Calculated properties

gamma-Mg2GeO4; GLLB-SC; theoretical min. direct gap 6.194 eV; vs experiment: Mg2GeO4 (spinel, Fd-3m): optical gap = 5.1 eV (film, spectroscopic ellipsometry)